1. amorphous In-Ga-Zn-O (In:Ga:Zn = 3:1:1), O atom (bonded to 3 In and 1 Ga; 3.28 Å from the defect) at interstitial H (charge -1; as a hydroxyl; nearest metals Ga at 2.5 Å, In at 2.7 Å, Ga at 2.7 Å, In at 2.9 Å and Ga at 3.1 Å): r2SCAN (remark: such values missed their lab check; a learned potential made the glass; it may ionize in a larger cell; metals trap two of the electrons, and in HSE06 such forms are almost never as stable as charge +1; includes a lasting rearrangement of the glass) ¹⁷O quadrupole coupling constant (C_Q) 1.57 MHz, asymmetry parameter η of the electric field gradient tensor 0.48
2. thermal ALD process for MoSi2 with a MoBr4 dose, then a SiH3CH3 dose, on Mo/Si-terminated tetragonal MoSi2(110), doses: 10 Pa for 2 s then 100 Pa for 10 s, with 5 s purges: a mean-field microkinetic model on r2SCAN+rVV10//rev-vdW-DF2 (worse than guessing on published processes) (remark: this model missed its lab check; growth from the precursor alone may be false; saturation is unsure, as dense layers rebuild the surface; self-limited growth, with solid C favoured; the outcome rests on a by-product's vapour pressure, which is very unsure) net Mo atom uptake per ALD cycle at 400 °C 5.0 atoms/nm², net Si atom uptake per ALD cycle at 400 °C 10 atoms/nm²
3. As substituting for Si at the coincidence interface of Si-terminated CoSi2(111) with bcc Ta(110), one solute atom per 1.22 nm², matched at 5:8 surface cells, rotated by 24.7°, Ta strained by 0.5% and -1.5%: r2SCAN (remark: not checked against measurements; an idealized interface, with no sites tried inside the Ta; the conductor would break within itself first) ΔE_FS of a substitutional solute, bulk CoSi2 site to CoSi2 fracture surface (negative if bound) -1.51 eV
4. amorphous In-Ga-Zn-O (In:Ga:Zn = 1:3:2), Ga atom (bonded to 4 O at 1.79 to 1.86 Å), pristine, quenched model 8: LAK on r2SCAN geometries (remark: such values missed their lab check; a learned potential made the glass) NQCC C_Q for Ga-71 -14.5 MHz
5. SiO2 on 4H-SiC(1-100), C atom (bonded to 1 H at 1.09 Å and 3 Si at 1.88 Å; bonded to the added H; 4.0 Å into the 4H-SiC from the interface) at interstitial H (charge +1; 2.9 Å into the 4H-SiC from the interface) in a stack: r2SCAN ΔSCF on HSE06 geometries (remark: atoms' shifts narrowly missed their lab check; one small model of the interface) C 1s binding energy shift with respect to the average in the interior of defect-free 4H-SiC 0.97 eV
6. Ru [P63/mmc], ordered alloy with Ta on 1 of 16 Ru sites, neutral Ru15Ta cell of symmetry P-6m2, in tension along [0001], other stresses relaxed: r2SCAN (remark: run without spin, though a magnetic state lies lower at the highest stress) true stress at 11.2% elongation 40.5 GPa, true stress at 12.5% elongation 39.7 GPa, true stress at 15% elongation 37.9 GPa
7. amorphous indium-zinc oxide (1:2 In:Zn), O atom (bonded to 2 In and 2 Zn at 2.04 to 2.13 Å), pristine, quenched model 5: r2SCAN with semicore states (remark: such values missed their lab check; a learned potential made the glass) ¹⁷O quadrupole coupling constant (C_Q) -1.64 MHz
8. B-niobium(V) oxide [C2/c, No. 15], Cu(Nb): DD-RSH-CAM nearest-neighbour Cu–O distance, charge state -3 1.92 Å, displacement of Cu from the lattice site in charge state -3 0.14 Å
9. the gas-phase dissociation ScCl2(NMe2)⁺ → ScCl2 + NMe2⁺ (rearranged): ωB97M-V//ωB97X-D3(BJ) (remark: not checked against measurements; unsure, as CCSD(T) disagrees) E_diss at 0 K 1.34 eV
10. clean (100) surface of Si0.5Ge0.5 with a p(2×2) arrangement of buckled dimers, one impact of a neutral 15 eV Ar atom, incident along the normal, aimed at a point 0.1 Å from the highest Si atom, on a line that passes 0.10 Å from Si 0.9 Å below the top and 1.97 Å from Ge 3.1 Å below the top, slab at 0 K, at the moment of the greatest force on the projectile: RPBE on r2SCAN geometries (remark: not checked against measurements; one trajectory, not a mean) potential energy referenced to the undisturbed surface and a distant projectile 8.52 eV
11. the product complex of the gas-phase abstraction SiH(N(CH3)2)3 + F → Si(N(CH3)2)3 + HF, doublet: ωB97M-V//ωB97X-D3(BJ) (remark: not checked against measurements) enthalpy relative to the separated reactants at 298 K -200.3 kJ/mol
12. Si3Ge (P-4m2) with Zn on 2.08% of the Si sites (7.5×10²⁰ cm⁻³), ordered alloy, periodic array of neutral dopants, site beside 2 Si and 2 Ge, at the undoped r2SCAN lattice, site symmetry mm2, no spin-orbit coupling: LAK on r2SCAN geometries (remark: not checked against measurements; another form is close in energy, and other methods may prefer it; its carriers are neither clearly free nor bound) energy of the electron valley a fraction 0.33 from Γ toward Z, referenced to the CBM, undoped host 0.156 eV, change on doping in the energy of the conduction valley at 0.33 of the way from Γ to Z relative to the band edge 0.008 eV
13. aqueous-phase reaction in which the HO2⁻ anion oxidizes the Si-H bond of a Si(SiH3)F2-H cluster used to model silicon, 3 additional explicit water molecules, 1 M etchant, stepwise oxidation: LC-ωPBE-D3(BJ)/SMD//B3LYP-D4 (remark: this method missed its lab check; the change with temperature is unreliable) base-10 logarithm of the per-bond Eyring rate in s⁻¹ at 80 °C and an etchant concentration of 1 mol L⁻¹ -0.9
14. amorphous In-Ga oxide (In:Ga = 2:1), In atom (bonded to 5 O at 2.03 to 2.19 Å), defect-free, quenched sample 4: r2SCAN with semicore states (remark: such values missed their lab check, which had only other elements; a learned potential made the glass; the sign means little, as η is near 1) ¹¹⁵In NQCC (C_Q) -355 MHz
15. O vacancy with added H and F near the interface of Al2O3 on GaN(0001), Ga-face (0001) GaN/a-Al2O3 interface 1, 0.8 Å into the Al2O3: r2SCAN (remark: one site in one model; not checked against measurements) fixed-charge (q = 0) binding energy relative to free H and F atoms, positive if bound 8.00 eV, binding energy (positive if bound) relative to a free H atom and a free F atom (Fermi level at the CBM of GaN) 8.00 eV
16. Co in fcc Cu (at the Σ7 (321)[-111] STGB), substitutional at Cu site, 4.18 solute atoms/nm²: PBEsol + Landauer transport (remark: the same calculation in r2SCAN missed its lab check on pure metals' clean boundaries; the solute hardly binds there; the solute's site lies off the boundary plane; the functionals differ widely on the added resistance; what a magnetic solute adds depends strongly on the functional; may not be converged) spin-resolved specific resistance (spin up) 0.440 fΩ m², RA of the spin-down channel alone 1.78 fΩ m²
17. bare Ge(100), with buckled dimers (p(2×2)), surface Ge atom (bonded to 3 Ge, and to Zr of the adsorbate; 0.3 Å below the adsorbate-free surface's top heavy atom) beside the adsorbed product of the step Zr(NMe2)4 → Zr(NMe2)3* + NMe2*, coverage 0.78 per nm²: HSE06 ΔSCF on r2SCAN+rVV10 geometries (remark: its lab check passed, but had no case like this; a 3p hole stands in for the 3d one; the product may have lower forms) Ge 3d5/2 binding energy (referenced to the vacuum level of the adsorbate-free surface, calibrated to one measured line) 33.56 eV, germanium 3d5/2 core-electron binding energy shift (ΔCEBE) from the same level in the substrate -0.26 eV
18. a Ga vacancy near the interface of pseudomorphic Al0.5Ga0.5N on GaN(0001), 4.1 Å into the Al0.5Ga0.5N from interface 1, the Ga face, (0001), of GaN against Al0.5Ga0.5N, at a site bonded to 4 N: HISS (remark: one site in one model; the same calculation in HSE06 missed its lab check) thermodynamic charge-state transition energy (0/-1) from the valence band top of GaN 1.68 eV, thermodynamic charge-state transition energy (-1/-2) from the valence band top of GaN 2.22 eV, thermodynamic charge-state transition energy (-2/-3) from the valence band top of GaN 2.64 eV
19. gaseous Ca(allyl), name: (allyl)calcium: G0W0@ωB97X-D3(BJ)//ωB97X-D3(BJ) (remark: not checked against measurements) vertical ionization energy from occupied level 7 (counted from the HOMO, degenerate levels as one) 15.9 eV, vertical ionization energy from occupied level 8 (counted from the HOMO, degenerate levels as one) 18.3 eV, vertical ionization energy from occupied level 9 (counted from the HOMO, degenerate levels as one) 21.2 eV, vertical ionization energy from occupied level 10 (counted from the HOMO, degenerate levels as one) 24.8 eV
20. BaZrO3 perovskite with 2 Bi on Ba sites and 1 barium vacancy per 8 f.u., most stable ordering identified (P4mm), optimized at zero stress: LDA (remark: not checked against measurements) computed bandgap energy 3.5 eV
21. hydroxylated α-cristobalite SiO2(101) (single silanols, 4.9 OH/nm²), band of the Si-O stretch of OH bonded to Si and Zn (one mode per cell) at the reacting site before the step Zn-O-H* + Hf(NMe2)4 → Zn-O-Hf(NMe2)3* + HNMe2 (earlier: ZnMe2 binds at O-H and loses Me as CH4, then H2O replaces the grafted group's Me with OH, releasing CH4), 1.6 nm² per periodic cell: PBEsol (remark: not checked against measurements) IR intensity per cell with the field normal to the surface 31 km/mol
22. SiH2I2 on Si-terminated IrSi(011) (cell axes b < a < c) pre-covered with 7.6 Si/nm², slab cell with a surface area of 1.57 nm²: r2SCAN+rVV10//rev-vdW-DF2 (remark: the same calculation in rev-vdW-DF2 missed its lab check on clean surfaces; an adsorbed state may be short-lived; it may split as it lands; it binds differently on the clean surface) change in adsorption energy relative to the clean surface (positive = weaker binding) 0.22 eV
23. bilayer of HfSSe (Se-Hf-S from the bottom) on GaSe midway between AbbA BcA and AbbA CaB stacking, bottom-up stacking notation, uppercase anions, strained into a commensurate 1×1 cell: rev-vdW-DF2 (remark: not checked against measurements; sensitive to the choice of valence shells) ΔE relative to the AbbA BcA configuration 19.35 meV per unit cell, interlayer distance between facing atomic planes 3.262 Å
24. gallium arsenide [F-43m, No. 216], ordered alloy with yttrium at a site fraction x = 1/8 on the gallium sublattice, charge-neutral Ga7YAs8 cell with F-43m symmetry: r2SCAN (remark: good to about 1 Å³) (V_alloy − V_host) per Y atom 23.8 Å^3
25. fluorinated rutile SnO2(110) slab with 9.3 surface F per nm², reaction Sn* + 4 F* + 4 CH3SH(g) → Sn vacancy + Sn(SCH3)4(g) + 4 HF(g) at a top Sn atom (originally bonded to 5 O and 1 F), 1.29 nm² slab cell: ωB97M-V//r2SCAN+rVV10 (remark: r2SCAN+rVV10 missed its lab check on which materials etch; sensitive to the slab's thickness) ΔE_rxn per atom removed (overall reaction) 5.34 eV
26. substrate-free ZrO2 film 6 cation layers thick, cut parallel to the (101) plane of the tetragonal P42/nmc crystal, indexed on a 3.6 × 3.6 × 5.2 Å cell, with 2 H2O taken up on each face, doped with 1 Al for Zr and 1 interstitial H per 45 Å² cell, dopants in the outermost cation layer: r2SCAN on r2SCAN+rVV10 geometries (remark: not checked against measurements) energy of solution of aluminum from corundum and H2O, forming monoclinic ZrO2 -0.303 eV per Al
27. amorphous gallium-zinc oxide (1:5 Ga:Zn), Zn atom (bonded to 4 O; 3.61 Å from the defect) at an O vacancy holding two H (charge +2; as one H on metal and a hydroxyl; the missing O was bonded to 1 Ga and 3 Zn; nearest metals Ga at 1.7 Å, Zn at 2.1 Å, Zn at 2.1 Å, Zn at 2.3 Å and Zn at 3.4 Å): HSE06 on r2SCAN geometries (remark: such values missed their lab check; a learned potential made the glass) ⁶⁷Zn quadrupolar coupling constant C_Q 24.9 MHz
28. amorphous-phase CaMgSi2O6, reaction Ca-O + HF → Ca-F + H-O of one molecule with one Ca-O bond, at a representative 2.43 Å Ca–O bond, with the attacked Ca coordinated by 7 O, and the leaving O by 1 Si and 3 Ca at 105°, 110° and 117° to that bond: r2SCAN on r2SCAN+rVV10 geometries (remark: barely checked against measurements; a learned potential made the glass; other bonds change too; probably about 0.2 eV too low, to judge by coupled cluster on molecules; the search is unsure in glasses with a metal) E_TS (vs. free gas + empty glass) 0.25 eV, transition-state energy above the molecule's lowest state beside the bond 0.81 eV
29. tantalum trialuminide [I4/mmm, No. 139], D0_22, uniaxial-strain loading perpendicular to (001), no lateral relaxation: r2SCAN smallest Christoffel matrix eigenvalue ρv² over all directions at 12% tensile strain 46.8 GPa, smallest Christoffel matrix eigenvalue ρv² over all directions at 15% tensile strain 38.0 GPa
30. bilayer of α-In2Se3-type In2S3 (fourfold side down) on α-In2Se3-type In2S3 (fourfold side up) sliding from AcBbA BcCaB to AcBbA CaAbC stacking, with +2% biaxial strain applied, stacking notation starts at the bottom, capitals mark anions: LDA (remark: not checked against measurements; a layer's own planes slip at some shifts, so it may keep its form only by symmetry; the LDA lacks long-range dispersion) layer-layer binding energy 9.91 meV/Å²
31. the reaction Mo((CH3)3CN)2(N(CH3)2)2* → Mo((CH3)3CN)(N(CH3)2)2* + (CH3)3CN* on Mo(110) precovered with 2.3 (CH3)3CN per nm², 1.75 nm² cell: harmonic transition-state theory on optB88-vdW//rev-vdW-DF2 (remark: the same calculation in rev-vdW-DF2 missed its lab check on clean surfaces' barriers; may be too fast, as any rise to the separated fragments isn't counted) log10(k_1/s⁻¹), forward step, T = 200 °C 1.7, log10(k_1/s⁻¹), forward step, T = 300 °C 3.6, log10(k_1/s⁻¹), forward step, T = 400 °C 5.0
32. amorphous indium-zinc oxide (1:3 In:Zn), O atom (bonded to 1 In and 3 Zn; 3.24 Å from the defect) at an O vacancy with one H 3.4 Å away (charge -1; as H on metal; the missing O was bonded to 4 Zn; the metals nearest to the vacant site are In at 1.8 Å, Zn at 1.9 Å, Zn at 1.9 Å, Zn at 2.7 Å and Zn at 3.1 Å): r2SCAN (remark: such values missed their lab check; a learned potential made the glass; it may ionize in a larger cell; metals trap two of the electrons, and in HSE06 such forms are almost never as stable as charge +1) ¹⁷O quadrupole coupling constant (C_Q) 3.11 MHz, asymmetry parameter η of the electric field gradient tensor 0.79